First-principles data

compound & symmetry & case & theory & remark & defect formation energy with E$_F$ halfway between the VBM and CBM [eV] \\
\hline
MgHgCd2Se4 & I-42m & Fe on Mg's site, in the growth that favours it most & r2SCAN+rVV10 with HSE06 band edges & - & 0.10 \\
LaSiP$_3$ & P2$_1$/c & substitutional carbon impurity at the phosphorus site, site 4e at 0.16 0.06 0.46, in the growth that favours it most & r2SCAN with HSE06 band edges & further charges may be stable & 2.00 \\